Calculated properties

crystal  symmetry  functional  result
NbFeSe₄  No. 187  DFT-LDA  total magnetic moment per atom 0.24 μ_B/atom
ZrHfSr₂O₆  No. 38  AM05  calculated band gap 3.52 eV